Computed values

| Crystal | Symmetry | Case | Theory | Remark | Result |
|---|---|---|---|---|---|
| AlCdF<sub>5</sub> | Immm | keeping the CuAlF<sub>5</sub> lattice | r2SCAN | - | calculated smallest direct gap 6.479 eV |
| InGa<sub>6</sub>P<sub>6</sub>Sb | R3m | - | r2SCAN | - | calculated smallest direct gap 0.159 eV |
| CSe2 | Pa-3 | - | r²SCAN+D3(BJ) | - | calculated smallest direct gap 2.741 eV |
| ordered GeS<sub>0.5</sub>Se<sub>1.5</sub> | Pm | - | r2SCAN | doubtful: the gap is so narrow that the bands may be crossed or inverted | calculated smallest direct gap 0.259 eV |
| SrPbGe2O6 | Fm-3m | +1.5% uniaxial strain along [111] | HSE06 | - | calculated smallest direct gap 1.736 eV; energy relative to the unstrained cell 2.669 meV/atom; uniaxial stress, positive in tension 5.428 GPa |
| Pt<sub>2</sub>TiS<sub>2</sub>Se<sub>4</sub> | Cm | keeping the ZrPt<sub>2</sub>S<sub>2</sub>Se<sub>4</sub> lattice | r²SCAN+rVV10 | - | calculated smallest direct gap 0.810 eV |
| Pd<sub>2</sub>Ba<sub>2</sub>TeSeO<sub>12</sub> | C2 | - | r2SCAN | - | calculated smallest direct gap 1.937 eV |
| LiHTe | Pmc2<sub>1</sub> | biaxial ε<sub>∥</sub> = +0.75%, (100) plane | HSE06@PBE | - | calculated smallest direct gap 2.744 eV |
| Sr<sub>2</sub>OTe | P4/nmm | under 4 GPa pressure | B3LYP | - | calculated smallest direct gap 3.180 eV; median energy of the optical transitions 7.298 eV |
| C<sub>2</sub>H<sub>8</sub>ClN | C2/m | - | ωB97X | - | calculated smallest direct gap 11.75 eV |
| TiCaSeO<sub>6</sub> | P312 | - | HSE06 | - | calculated smallest direct gap 4.100 eV |
| Ba2LaTaO6 | R-3 | - | r²SCANh | doubtful: the cell's symmetry or starting geometry may have kept it from a lower structure | calculated smallest direct gap 5.111 eV |
| vacancy-ordered double perovskite Cs2TeBr6 | Fm-3m | -0.75% uniaxial strain along [001] | LDA | - | calculated smallest direct gap 2.281 eV |
| Zr<sub>4</sub>N<sub>2</sub>O<sub>5</sub> | I4cm | biaxial ε<sub>∥</sub> = -2%, (110) plane | DD-r²SCANH | - | calculated smallest direct gap 4.080 eV |
| K<sub>2</sub>CsF<sub>3</sub> | P-3m1 | - | r2SCAN | - | calculated smallest direct gap 6.646 eV |
| InGa2AlAs4 | Pm | - | r2SCAN | - | calculated smallest direct gap 0.647 eV |